1. B₄PAsSb₂ in R3m, #160: DFT-PBEsol ΔHf 0.2 eV atom⁻¹
2. CsCdP in P6₃/mmc, #194: DFT (r2SCAN) ρ 4.666 g/cc, average nearest-neighbor distance 2.993 angstrom, cell parameter a 4.432 angstrom, unit-cell parameter c 11.56 angstrom, average distance from the Cs site to its 12 nearest neighbors 3.860 angstrom